vdW-DF-cx predicts that Mo2WN3 (space group No. 164) ((0001) in-plane biaxial strain of +1.6%, no out-of-plane cell relaxation) has a calculated band gap of 0.0 eV.
PBE+D3(BJ) gives Si2Bi2O (space group No. 139) (at 2 gigapascals) a calculated band gap of 0.0 eV.
DFT (PBE) predicts that AuAg (space group No. 166) has a calculated band gap of 0.0 eV.
PBE0 predicts that CaTiO3 (space group R3m) has a calculated band gap of 4.6 eV. In the lab, CaTiO3 (perovskite, Pnma) shows a band gap of 3.5 eV (approximate).
HSE06@PBE gives GaAl5P6 (space group P3m1) a calculated band gap of 2.4 eV.
r2SCAN meta-GGA gives Ti2PbSrO6 (space group No. 25) ((100)-plane biaxial strain: +0.8%) a calculated band gap of 2.5 eV. When Pb0.5Sr0.5TiO3 (alloy) is measured, the optical gap is 3.55 eV (film).
PBE0@PBE predicts that Ga3AlAs4 (space group P3m1) (+1.5% biaxial strain in the (0001) plane) has a calculated band gap of 1.9 eV. In the lab, Ga0.75Al0.25As (alloy, F-43m) shows a band gap of 1.81 eV (film, 300 K, direct, reflectivity).
DFT (PBEsol) gives AlAg (space group No. 187) a calculated band gap of 0.0 eV.
DFT (PBEsol) predicts that Na3AsSe4 (space group P-421c) (+0.75% biaxial strain in the (001) plane) has a calculated band gap of 0.4 eV.
GFN1-xTB (tight binding) predicts that GeSi4C (space group No. 44) has a calculated band gap of 0.0 eV.
rev-vdW-DF2 predicts that Sn2MoS2Se4 (space group No. 164) (at 3 gigapascals) has a calculated band gap of 0.0 eV.
rev-vdW-DF2 predicts that ordered PbZr0.5Ti0.5O3 (space group No. 25) ((001)-plane biaxial strain: -0.75%) has a calculated band gap of 2.3 eV.
optB88-vdW predicts that TiZrHfGeO8 (space group No. 82) (uniaxial strain ε = +1.5% along [001]) has a calculated band gap of 3.2 eV.
HSE03 gives CsCuO2 (space group Cmcm) a calculated band gap of 2.7 eV.
RPBE gives phenacite-type trigermanium tetranitride a calculated band gap of 2.4 eV.
r2SCAN meta-GGA predicts that ordered GeHf0.5Ti0.5O3 (space group No. 123) has a calculated band gap of 1.5 eV.